First-principles data

HCOOH(ads) → COOH(ads) + H(ads) on Mo(110) at an O precoverage of 6.2 nm⁻² (periodic surface cell of 1.12 square nanometres) was studied in RPBE//rev-vdW-DF2 (remark: the barrier may be too high, as the path starts above the reactants' lowest state; the layer rearranges into a higher form than its reference, and a lower one may exist; any barrier to entering the layer is left out), where its TS energy vs. gas-phase reactant equals 0.17 eV.

Within optB88-vdW//rev-vdW-DF2, the decomposition of NH3* into NH2* and H* over Ir(111) with MeCp preadsorbed at 1.9 × 10¹⁴ cm⁻² (periodic surface cell of 1.61 square nanometres) (remark: the same calculation in rev-vdW-DF2 missed its lab check on clean surfaces' barriers; any barrier to entering the layer is left out) is found to have a TS energy vs. gas-phase reactant of 0.21 eV.

the reaction NH3* → NH2* + H* on Ru(0001) precovered with 1.3 chd per nm² (1.59 nm² cell, chd: 1,3-cyclohexadiene) was studied in optB88-vdW//rev-vdW-DF2 (remark: the same calculation in rev-vdW-DF2 missed its lab check on clean surfaces' barriers; the search may have missed a lower arrangement of the layer; any barrier to entering the layer is left out), where its TS energy vs. gas-phase reactant equals 0.22 eV.

the elementary step cyclo[CH2CH2CH2CH2CH2CH2CH2CH2]* → cyclo[CH2CH2CH2CH2CH2CH2CH2CH]* + H* on the Rh(211) surface was studied in RPBE//rev-vdW-DF2, where its TS energy vs. gas-phase reactant equals 1.00 eV.